| Compound | Functional | Remark | Result |
|---|---|---|---|
| Im-3m Li(110) on Pm-3n Nb3Te(110) | r2SCAN+rVV10 | - | work of separation 2.00 J/m²; shortest distance across 2.74 Å; contact potential -0.385 eV |
| hexagonal C (0001) on top of orthorhombic Pd3B (010) | r2SCAN+rVV10 | - | work of separation 0.643 J/m²; shortest distance across 2.25 Å; contact potential -0.262 eV |
| Fm-3m Ag(111) on P-43m Cu3VS4(110) | r2SCAN+rVV10 | this method failed a lab check: work of separation | work of separation 1.02 J/m² |
| Cmce P(010) on Fm-3m Li2O(111) | r2SCAN+rVV10 | - | work of separation 0.383 J/m²; shortest distance across 2.75 Å; interface dipole 0.721 eV |
| P63/mmc Ti(0001) on I-42m Ag2BaGeS4(100) | r2SCAN+rVV10 | this method failed a lab check: work of separation | work of separation 2.73 J/m² |
| C15 MgCu2 (111) on top of orthorhombic SrCO3 (100) | r2SCAN+rVV10 | this method failed a lab check: work of separation | work of separation 1.08 J/m² |
| F-43m CdS(110) on F-43m GaSb(110) | r2SCAN+rVV10 | - | work of separation 1.19 J/m²; shortest distance across 2.36 Å; interface dipole 0.197 eV |
| P63/mmc Os(10-10) on Im-3m Fe(100) | r2SCAN+rVV10 | - | work of separation 5.57 J/m²; shortest distance across 2.45 Å; contact potential 1.26 eV |
| tetragonal AlInAs2 (112) [zincblende (110)] on top of tetragonal BaSrTi2O6 (100) [perovskite (110)] | r2SCAN+rVV10 | - | work of separation 1.29 J/m²; shortest distance across 1.80 Å; interface dipole 1.27 eV |
| WC-type MoP (10-11) on top of cubic GaSb (110) | r2SCAN+rVV10 | this method failed a lab check: work of separation | work of separation 1.88 J/m² |
| Im-3m Na(110) on Pnma Co2Si(100) | r2SCAN+rVV10 | - | work of separation 1.57 J/m²; shortest distance across 2.87 Å; contact potential -1.49 eV |
| tetragonal MgF2 (110) on top of cubic SrTiO3 (100) | r2SCAN+rVV10 | - | work of separation 0.827 J/m²; shortest distance across 1.99 Å; interface dipole 0.769 eV |
| cubic BaNbO3 (100) on top of monoclinic TiO (20-1) | r2SCAN+rVV10 | - | work of separation 3.40 J/m²; shortest distance across 2.03 Å; contact potential -0.260 eV |
| ilmenite-type CaSnO3 (0001) on top of perovskite YScO3 (110) | r2SCAN+rVV10 | - | work of separation 1.64 J/m²; shortest distance across 2.22 Å; interface dipole -1.13 eV |
| 1T'-MoTe2 (001) on top of cubic ScAl3 (100) | r2SCAN+rVV10 | - | work of separation 0.797 J/m²; shortest distance across 2.80 Å; contact potential 0.807 eV |
| tetragonal PrSF (001) on top of cubic CdSe (100) | r2SCAN+rVV10 | - | work of separation 0.307 J/m²; shortest distance across 2.77 Å; interface dipole -0.481 eV |
| I-42d ZnSnP2(110) on Fm-3m SrF2(110) | r2SCAN+rVV10 | - | work of separation 0.748 J/m²; shortest distance across 2.14 Å; interface dipole 2.23 eV |
| tetragonal GeO2 (101) on top of tetragonal SrAu2O4 (110) | r2SCAN+rVV10 | - | work of separation 2.06 J/m²; shortest distance across 1.82 Å; interface dipole 1.72 eV |
| rhombohedral KNdS2 (10-14) on top of cubic SrTiO3 (100) | r2SCAN+rVV10 | - | work of separation 0.816 J/m²; shortest distance across 2.43 Å; interface dipole -0.241 eV |
| I4/mmm NbGa3(112) on Pnma LaRhO3(110) | r2SCAN+rVV10 | this method failed a lab check: work of separation | work of separation 2.59 J/m² |
| I-42d CdGeAs2(100) on P63/mmc LiO(0001) | r2SCAN+rVV10 | - | work of separation 0.607 J/m²; shortest distance across 2.34 Å; interface dipole 1.38 eV |
| trigonal Nd2O2Se (0001) on top of monoclinic La2Si2O7 (001) | r2SCAN+rVV10 | - | work of separation 0.956 J/m²; shortest distance across 2.28 Å; interface dipole -0.502 eV |
| hexagonal Re (0001) on top of rhombohedral PrAlO3 (0001) | r2SCAN+rVV10 | this method failed a lab check: work of separation | work of separation 1.24 J/m² |
| P4132 Mo3Al2C(110) on Fm-3m Ag(110) | r2SCAN+rVV10 | - | work of separation 2.70 J/m²; shortest distance across 2.57 Å; contact potential -0.00928 eV |